ωB97M-V//PBE0-D3(BJ) gives the gas-phase reaction W(vinyl)F5 → WF5 + vinyl (remark: not checked against measurements) a bond dissociation enthalpy (BDE) at 298 K of 222.3 kJ mol⁻¹, a G(products) − G(reactants) at 298 K and 1 bar of 166 kJ mol⁻¹, a G(products) − G(reactants) at 500 K and 1 bar of 128 kJ mol⁻¹ and a G(products) − G(reactants) at 700 K and 1 bar of 90 kJ mol⁻¹.
r²SCAN gives an O atom (bonded to 4 In; 2.10 Å from the defect) at an O vacancy (charge +2; the missing O was bonded to 3 In and 1 Zn; nearest metals Zn at 1.9 Å, In at 1.9 Å, In at 2.6 Å, In at 2.9 Å and In at 3.0 Å) in amorphous In-Ga-Zn-O (In:Ga:Zn = 3:1:2) (remark: not checked against measurements; a learned potential made the glass; without the cell's charged background, about 0.2 eV higher per unit of positive charge; with the core hole its sign may differ) an initial-state O 1s core-level binding energy shift relative to the O average in the defect-free film of 0.13 eV and a change in the atom's initial-state O 1s binding energy on introducing the defect of -0.08 eV.